crystal	case	theory	remark	out-of-plane IR intensity per cell [km/mol]
β-Si3N4(0001) with 6.0 NH2 and 6.0 NH per nm²	band of the scissor of CH2 bonded to two C (2 modes per cell) at the reacting site after the step Ru(chd)(CO)3 → Ru(chd)(CO)2* + CO (chd = 1,3-cyclohexadiene), 1.5 nm² cell	DFT (PBEsol)	not checked against measurements; the product may have lower forms	0.0
amorphous SiO2 with 4.1 OH per nm²	band of the bend of OH bonded to Si (mixed with the Si-O stretch of OH bonded to Si; the 2nd highest in wavenumber of 3 such; one mode per cell) at the reacting site after the step O-H* + SiMe2(NMe2)2 → O-SiMe(NMe2)2* + CH4, 1.5 nm² cell	rev-vdW-DF2	not checked against measurements; one small patch, and a learned potential made the glass; the product may have lower forms	8.4
bare Mo(110)	band of the skeletal bend at N bonded to two C and two Mo (mixed with the skeletal bend at Mo bonded to 10 Mo and N; one mode per cell) at the reacting site after the step SiH3(NiPr2) → SiH3* + NiPr2*, 1.1 nm² cell	rev-vdW-DF2	not checked against measurements; the product may have lower forms	0.0
OH-terminated α-Al2O3(0001) with 15.3 bridging OH nm⁻²	band of the bend of OH bonded to two Al (2 modes per cell) at the reacting site after the step O-H* + O-SiMe2(NMe2)* → (O)2SiMe2* + HNMe2 (earlier: SiMe2(NMe2)2 binds at O-H and loses NMe2 as HNMe2), lateral cell size 1.4 nm²	rev-vdW-DF2	not checked against measurements; the product may have lower forms; less sure, as it couples to atoms that were held	2.0
amorphous InGaZnO4 with 6.9 OH per nm²	band of the Al-O stretch of OH bonded to Al and In (one mode per cell) at the reacting site before the step O-AlCl2* + H2O → O-AlCl(OH)* + HCl (earlier: AlCl3 monomer binds at O-H and loses Cl as HCl), 1.2 nm² cell	rev-vdW-DF2	not checked against measurements; one small patch, and a learned potential made the glass	41
Si(110) covered with hydrogen except at the reacting site	band of the rock of BH2 bonded to Ge (mixed with the bend of SiH bonded to Ge and two Si; one mode per cell) at the reacting site after the step BH3(g) → BH2* + H* (at two bonded surface atoms (bare Ge and bare Ge)), lateral cell size 1.3 nm²	rev-vdW-DF2	not checked against measurements; the product may have lower forms	0.0
(001) facet of monoclinic HfO2 hydroxylated to 7.6 bridging OH sites per nm²	band of the bend of OH bonded to two Hf (the 4th highest in wavenumber of 5 such; 2 modes per cell) at the reacting site after the step O-H* + (O)2HfCl2* → (O)3HfCl* + HCl (earlier: HfCl4 binds at O-H and loses Cl as HCl, then the grafted group loses Cl as HCl to another O-H; one surface proton had also moved), lateral cell size 1.1 nm²	rev-vdW-DF2	not checked against measurements; the product may have lower forms	29
clean 2×1-reconstructed Si0.5Ge0.5(001) surface	band of the rock of CH3 bonded to Si (mixed with the wag of SiH2 bonded to C and Si; 2 modes per cell) at the reacting site after the step SiH3CH3(g) → SiH2CH3* + H* (at the two atoms of one dimer (bare Si and bare Si)), lateral cell size 2.5 nm²	r2SCAN+rVV10	not checked against measurements; the product may have lower forms	100
bare AlN(10-10)	band of the Si-N stretch of N bonded to three Al and Si (mixed with the symmetric Al-N stretch of N bonded to three Al and Si; skeletal bend at Al bonded to four N; one mode per cell) at the reacting site after the step SiMe3(NMe2) → SiMe3* + NMe2*, 0.9 nm² cell	rev-vdW-DF2	not checked against measurements; the product may have lower forms	37